DFT results

## α-Al2O3 in R-3c, rhombohedral, scandium atom occupying an aluminum lattice site, charge -1, spin 1/2, about C1 symmetry, nucleus: Al with 6 O at 1.84 to 2.00 Å, 2.85 Å from the atom with the most spin
DD-PBE0 on HSE06 geometries results
remark: the isotropic part lacks core polarization
isotropic component of the aluminum-27 hyperfine interaction: 4.88 MHz
axial part b of the aluminum-27 hyperfine interaction (A∥ = A_iso + 2b): 0.61 MHz

## w-AlN, nickel atom occupying an aluminum lattice site, charge 0, spin 3/2, about C3v symmetry, nucleus: Al with 4 N at 1.88 to 1.90 Å, 3.11 Å from the atom with the most spin, mean of 6 alike
DFT-HSE06 results
remark: the isotropic part lacks core polarization
isotropic component of the aluminum-27 hyperfine interaction: 0.63 MHz
axial part b of the aluminum-27 hyperfine interaction (A∥ = A_iso + 2b): 0.59 MHz